Calculated properties

## Pd2AuAl3 (P4/mmm)
r²SCAN results
orbital-resolved DOS at EF for Pd 4d (eV⁻¹ per Pd atom): 0.16
orbital-resolved DOS at EF for Au 5d (eV⁻¹ per Au atom): 0.061
orbital-resolved DOS at EF for Al 3p (eV⁻¹ per Al atom): 0.24

## CaRhSn (Pnma)
r²SCAN results
plasma energy: 3.94 eV
√⟨v_F²⟩: 4.73 ×10⁵ m/s
bulk resistivity × electron mean free path: 15.7 ×10⁻¹⁶ Ω m²
minimum plasma frequency: 3.08 eV
maximum plasma frequency: 4.80 eV
figure of merit ρλ along the optimal transport axis: 10.7 ×10⁻¹⁶ Ω m²

## C28H34 (P-1)
r2SCAN+rVV10 results
E_above_hull: 93 meV per atom
cohesive energy (E_coh): 4.85 eV/atom
crystallographic density Dx: 1.18 g/cm^3

## ScHf7Zr2 (Cmmm)
r²SCAN results
L* value: 79
a* value: 0.00
color parameter b*: 3
C*ab: 3

## CaSi(PO4)2 (C2/m)
r²SCAN results
electron effective mass along b: 0.51 m_e
electron effective mass along a direction 3° from the reciprocal axis c*: 0.52 m_e
electron effective mass along a direction 3° from [100]: 0.61 m_e

## Ba4La4Cu4O9(BO3)3 (Pmm2)
r²SCAN results
ΔEf: -2.64 eV/atom

## YMg6Hf (Cmmm)
r²SCAN results
avg. Bader vol. (Y): 22.1 Å^3
avg. Bader vol. (Mg): 15.1 Å^3
avg. Bader vol. (Hf): 73.8 Å^3

## Sr3ZnPdO6 (R-3c)
r2SCAN shifted to the HSE06 gap results
ordinary-ray index of refraction at a wavelength of 589 nm: 2.14
real part of the refractive index for E ∥ c at 589 nm: 2.26

## PtCrHfO6 (P42nm)
r²SCAN results
ab-plane hole mass: 1.1 m_e
mh* along c: 2.1 m_e

## Mg5NiAu4 (P4/mmm)
r²SCAN results
dNN(Mg–Ni): 2.69 Å
dNN(Mg–Au): 2.79 Å

## K2PdP2 (Cmcm)
r2SCAN+rVV10 shifted to the HSE06 gap results
calculated energy difference ΔE (absorption onset minus band gap): 0.42 eV
direct-transition absorption onset at α = 10 × 10⁴ cm⁻¹: 2.37 eV
linear absorption coefficient (direct transitions, 589 nm): 0.53 per μm
ideal PCE at 0.5 μm absorber thickness (direct transitions only): 17.3 %

## Rb2MgPo2 (Ibam)
r2SCAN+rVV10 results
average Bader charge of Rb: 0.77 e
average Bader charge of Mg: 1.55 e
average Bader charge of Po: -1.55 e

## K2YPuO6 (Fm-3m)
r2SCAN+U results
avg. Bader vol. (K): 18.1 Å^3
avg. Bader vol. (Y): 12.4 Å^3
avg. Bader vol. (Pu): 12.8 Å^3
avg. Bader vol. (O): 15.2 Å^3

## barium hexafluorostannate (R-3)
r²SCAN results
ab-plane hole mass: 14 m_e
mh* along c: 30 m_e

## C7H7NO3S (P-1)
r2SCAN+rVV10 results
bulk-to-shear modulus ratio: 2.35
speed of longitudinal sound waves: 3.77 km s⁻¹
vt: 1.96 km s⁻¹
Debye-averaged speed of sound: 2.20 km s⁻¹
Debye temperature: 308 K
minimum phonon thermal conductivity: 0.95 W/mK

## TlSrVS4 (P21/m)
r2SCAN+rVV10 results
dNN(V–S): 2.14 Å
dNN(Sr–S): 2.98 Å
dNN(Tl–S): 3.26 Å